CoInSi [P21/m] by DFT-PBEsol -> mean atomic volume 15.2 A^3/atom
monoclinic AlNbO4, uniaxial [010] strain of +3% by DFT-HSE06 -> computed minimum direct band gap 5.260 eV
CsO [Cmce], +2.25% uniaxial strain along [010], other dimensions held by GAM -> minimum optical phonon frequency ω_min at the Γ point (imaginary modes negative) 28.61 1/cm
HfTiWPd [P4mm], on the lattice of HfTiNbPd by DFT-PBEsol -> phonon-limited basal-plane resistivity at 300 K 17.36 μΩ cm, phonon contribution to the c-axis resistivity at 300 K 28.04 μΩ cm, electron-phonon coupling parameter 0.383, conduction-electron mean free path at 300 K 6.637 nm
MgPbSSe [C2/m] by PET-OMat-S (machine-learned potential) -> formation energy per atom -0.86 eV atom⁻¹
AgAlGa2La [I-4m2] by TM -> near-Fermi-level density of states (DOS, window half-width ≈ 0.2 eV) 0.258 states/eV per atom
Ir4P4STe3 [R3] by DFT-HSE06 -> computed minimum direct band gap 2.195 eV
Hf4RhZn [P4/mmm] by optB88-vdW -> near-Fermi-level density of states (DOS, window half-width ≈ 0.2 eV) 0.613 states/eV per atom
RhAlCu6 [P4/mmm] by DFT-PBEsol -> minimum optical phonon frequency ω_min at the Γ point (imaginary modes negative) 130.1 1/cm, phonon-limited basal-plane resistivity at 300 K 6.138 μΩ cm, phonon contribution to the c-axis resistivity at 300 K 7.216 μΩ cm, electron-phonon coupling parameter 0.128, conduction-electron mean free path at 300 K 23.08 nm
Ag3Hf2TiZr6 [Cmmm] by SevenNet-l3i5 (machine-learned potential) (remark: without LO-TO splitting) -> highest Γ-point phonon frequency 202 1/cm
Bi2Cr3 [R-3m] by DFT-PBEsol -> formation energy per atom 0.41 eV atom⁻¹
Ag2In [Cmcm], (001)-plane biaxial strain: +1.5%, cell clamped out of plane by DFT-HSE06 (remark: without LO-TO splitting) -> highest Γ-point phonon frequency 146 1/cm